Calculated properties

Calculations on Sc6O3N2 in C2/m with DFT-LDA (remark: doubtful: it includes the strain energy of another functional's geometry) yield a mixing energy relative to Sc₆N₅ and Sc₆O₅ in the C2/m structure of -66.35 meV per atom.